First-principles data

DFT (PBEsol) run on Ti2MoAl (Fm-3m), neutral Ti vacancy, 32-atom cell, from the pure elements finished: formation enthalpy = 3.1 eV
DFT-LDA run on GeSSe (P3m1), neutral Se-on-S antisite defect (site 1 of 2), 24 atoms per supercell, pure elements as reference (remark: doubtful: it includes the strain energy of another functional's geometry) finished: formation enthalpy = 0.2 eV
DFT (PBE) run on ordered Ga₀.₇₅Al₀.₂₅N (P4̄3m), neutral missing Ga atom, 32 atoms per supercell, pure elements as reference finished: formation enthalpy = 6.9 eV
MS2 run on SnSi₂C₃ (Imm2), neutral C-on-Si antisite defect, 30 atoms per supercell, pure elements as reference (remark: doubtful: it includes the strain energy of another functional's geometry) finished: formation enthalpy = 4.3 eV
DFT (PBEsol) run on FeB-type HfSi, neutral missing Si atom, 32-atom simulation cell, Si-rich chemical potentials finished: formation enthalpy = 2.8 eV
r2SCAN meta-GGA run on GeSi3O8 (Cmmm), neutral O vacancy (site 1 of 3), 24-atom cell, from the pure elements (remark: doubtful: it includes the strain energy of another functional's geometry) finished: formation enthalpy = 5.7 eV
r2SCAN meta-GGA run on IrCu (P4/mmm), neutral missing Cu atom, 32-atom simulation cell, Cu-rich chemical potentials finished: formation enthalpy = 1.5 eV
DFT-LDA run on delta-Pd₂Al₃, neutral O interstitial, 30-atom simulation cell, Pd-rich chemical potentials (remark: doubtful: it includes the strain energy of another functional's geometry) finished: formation enthalpy = -2.5 eV